Calculated properties

Calculations on interstitial Al in o-HfO₂ in Pca2₁, #29 with DD-RSH-CAM (remark: a lower state may be missing; this method missed its lab check) yield a (+3/+1) level relative to the valence band maximum of 5.41 eV, a (+3/+1) level's depth below the conduction band minimum of 1.69 eV, a (+1/-1) level relative to the valence band maximum of 5.77 eV and a (+1/-1) level's depth below the conduction band minimum of 1.34 eV.